Calculated properties

ωB97M-V//r2SCAN+rVV10 gives NMe3 adsorbed on amorphous SiO2 with 4.1 OH per nm² (coverage 0.69 per nm², reacted: C3H10N (with H from the surface, unbound)) (remark: the same calculation in r2SCAN+rVV10 missed its lab check; one small patch, and a learned potential made the glass; the surface is metastable, as it has a lower form; other products may be lower) a reactive adsorption energy from the gas (negative if exothermic) of -1.17 eV.